Computed values

crystal	system	functional	Cu mean bond length (domain interior) [Å]	average length of the bonds formed by Cu at the domain boundary [Å]	mean Cu bond length at the transition state for domain-wall motion [Å]
wurtzite CuBr, 180° domain wall, (21$\bar{3}$0) wall plane	an IDB* broken by a kink at every 2.5 cells, which steps forward by shifting these kinks along, with both directions across the polar axis strained by +3%	r2SCAN+rVV10	2.458	2.472	2.464
wurtzite CuI, 180° domain wall, (21$\bar{3}$0) wall plane	IDB* wall with one kink per 2.5 unit cells, moving by kink propagation	r2SCAN+rVV10	2.589	2.618	2.610